DFT results

formula & space group & functional & result \\
\hline
U₂SbO₂ & I4/mmm & r2SCAN meta-GGA & density of states at the Fermi level with spin-orbit coupling 0.82 per eV per atom \\
Hf₂Co₂In & P4/mbm & r2SCAN meta-GGA & density of states at the Fermi level with spin-orbit coupling 0.66 per eV per atom \\
YMg₂Pt₉ & P4/mmm & r2SCAN meta-GGA & density of states at the Fermi level with spin-orbit coupling 0.81 per eV per atom; cohesive energy with SOC 5.21 eV per atom \\
Ba3Sn8Bi & P3m1 & r2SCAN meta-GGA & density of states at the Fermi level with spin-orbit coupling 0.56 per eV per atom \\
Ag₃Au₃Zn₂ & Cmcm & r2SCAN meta-GGA & density of states at the Fermi level with spin-orbit coupling 0.31 per eV per atom \\
SrRhSn2 & Cmcm & r2SCAN meta-GGA & density of states at the Fermi level with spin-orbit coupling 0.49 per eV per atom \\
LaAu₄Ga₂Al & R3̄m & r2SCAN meta-GGA & density of states at the Fermi level with spin-orbit coupling 0.34 per eV per atom \\
Li₂TiIr₂ZnGa₂ & P4̄m2 & r2SCAN meta-GGA & density of states at the Fermi level with spin-orbit coupling 0.51 per eV per atom \\